Calculated properties

When Fe$_3$Ni$_5$Pt$_2$ (P2/m, monoclinic) is calculated with PBEsol, the volume is 11.7 Å³/atom. When the (100) face of RuTa$_5$ (C2/m, monoclinic) (film 9.7 angstroms in thickness) is calculated with MACE-MPA-0 (machine-learned potential), the surface energy is 2.89 J/m2. We ran r²SCAN on FrNaTe (P4/nmm) and found that its volume is 41.8 Å³/atom. We ran PBEsol on the (110) surface of Co4ZnAl5 (P4/mmm) (6.0 Å film) and found that its density of states within about 0.2 eV of the Fermi level is 0.759 states/eV per atom. When LaYAuZn (P4mm) is calculated with PET-MAD-S 1.6 (machine-learned potential) (remark: without LO-TO splitting), the highest zone-center phonon is 150 cm-1. When the (100) face of In$_3$NSb$_2$ (I-4m2, tetragonal) (film 4.2 angstroms in thickness) is calculated with r2SCAN+D3(BJ)-ATM, the surface energy is 0.44 J/m2. We ran HSE06 on La-site Ba in low-temperature orthorhombic La$_2$NiO$_4$ (with 12.5% barium) and found that its net spin moment of the cell is 7 μB and its largest spin moment on one atom is 1.604 μB. When Ga substituting for Sn in HfSnO4 (P-421m) (1 in 4) is calculated with HSE06 (remark: doubtful), the net spin moment of the cell is 1 μB. We ran r²SCAN on a neutral Lu vacancy in double perovskite LuNbO$_6$Sr$_2$ (cell size N$_{atoms}$ = 40) and found that its mean outward shift of the defect site's first shell of neighbours is 0.042 Å and its largest shift of a host atom is 0.557 Å. When the (100) surface of CeOsSi3 (I4mm) (12.5 Å film) is calculated with PBEsol, the calculated band gap is 0.00 eV. We ran PBEsol on the (10-10) face of CuGe$_2$Mg$_3$Sc$_3$ (P-62m, hexagonal) (film 6.0 angstroms in thickness) and found that its work function is 3.44 eV. We ran r2SCAN+rVV10 on CrB-type BNi and found that its density of states within about 0.2 eV of the Fermi level is 0.269 states/eV per atom and its mean Fermi velocity is 5.084 10⁵ m/s. When neutral O in an interstitial position in MgNZr$_3$ (Pmmm, orthorhombic) (cell size N$_{atoms}$ = 30) is calculated with r²SCAN, the largest shift of a host atom is 0.065 Å. When Al$_5$Rh (I4/mcm, tetragonal) is calculated with r²SCAN, the density of states within about 0.4 eV of the Fermi level is 0.295 states/eV per atom. We ran HSE06 on AsGa$_8$N$_7$ (Fm-3m, cubic) (remark: doubtful: it includes the strain energy of another functional's geometry) and found that its energy of mixing from GaN and GaAs in the Fm-3m structure is 310.6 meV/atom. We ran PET-OMat-S (machine-learned potential) on the (110) surface of HfIr5Al4 (P4/mmm) (4.2 Å film) and found that its surface energy is 2.09 J/m2. When Y6Si2AsTe3 (P-1) is calculated with r²SCAN, the lattice constant a is 4.225 Å, the lattice constant b is 8.595 Å and the lattice constant c is 9.575 Å. When Ba$_3$Hf$_2$Se$_8$Sr (Pm, monoclinic) is calculated with HSE06, the density is 5.313 g/cm³, the mean distance to the nearest neighbour is 2.699 Å, the lattice constant a is 7.417 Å, the lattice constant b is 7.291 Å, the lattice constant c is 9.055 Å and the β of the conventional cell is 108.2 °. When Ag4Al (I4/m) is calculated with LDA, the density of states within about 0.2 eV of the Fermi level is 0.284 states/eV per atom. We ran GAM on a neutral vanadium vacancy in N$_3$Sr$_3$V (Cmcm, orthorhombic) (cell size N$_{atoms}$ = 28) and found that its calculated gap between filled and empty levels is 0.124 eV. When the (100) face of IrSiTe (P2$_1$/c, monoclinic) (film 5.8 angstroms in thickness) is calculated with r²SCAN, the surface energy is 0.82 J/m2. We ran r²SCAN on S-site F (next to 2 Hf and 1 Sb) in a sheet of HfS$_4$Sb (1 out of 24) (remark: doubtful) and found that its work function is 5.95 eV. When the (11-20) face of IrLaZn (P-6m2, hexagonal) (film 6.5 angstroms in thickness) is calculated with r2SCAN+D3(BJ)-ATM+SOC, the density of states within about 0.2 eV of the Fermi level is 0.482 states/eV per atom. We ran PBEsol on P substituting for C (site 1 of 2) in Nb2VCN2 (Pm) (1 in 4) and found that its substitution energy is 0.40 eV. We ran r²SCAN on diamond-cubic Ge and found that its lattice constant a is 5.675 Å. In the lab, it shows a = 5.66 Å (diamond, 300 K). We ran PBEsol on the (11-20) face of corundum-type O$_3$Ti$_2$ (R-3c, rhombohedral) (film 10.1 angstroms in thickness) and found that its work function is 3.82 eV. Experimentally, O3Ti2 (R-3c) has a work function of 3.9 eV (single crystal, (10-12) face, UHV cleaved). When the (101) surface of Ta2VMo3 (P4/mmm) (9.0 Å film) is calculated with LDA (remark: doubtful: it includes the strain energy of another functional's geometry), the surface energy is 3.60 J/m2. When Ga-site Cd (4-fold site) in CoGa$_4$RuSc$_3$ (P3, trigonal) (1 out of 12) is calculated with HSE06, the density of states within about 0.4 eV of the Fermi level is 0.405 states/eV per atom. We ran PBEsol on C$_2$Ge$_7$Si$_5$ (R3m, rhombohedral) and found that its elastic constant C33 is 217.3 GPa, its elastic constant C44 is 53.67 GPa, its Poisson's ratio (Hill average) is 0.246 and its Vickers hardness (empirical estimate) is 8.274 GPa. When the (101) surface of UCuSb2 (P4/nmm) (11.7 Å film) is calculated with N12, the density of states within about 0.2 eV of the Fermi level is 1.302 states/eV per atom, the spin polarisation near the Fermi level is 72.86 % and the largest spin moment on one atom is 2.484 μB. We ran HSE06 on Cr substituting for Si in orthorhombic BeSiN2 (Pna21) (1 in 8) and found that its lattice constant a is 4.995 Å, its lattice constant b is 5.753 Å, its lattice constant c is 4.670 Å, its mean distance from the doped site to its 4 nearest neighbours is 1.834 Å and its change in volume per atom is 1.297 %. We ran HSE06 on BaCoSi$_2$ (Pmmn, orthorhombic) and found that its density of states within about 0.2 eV of the Fermi level is 0.440 states/eV per atom.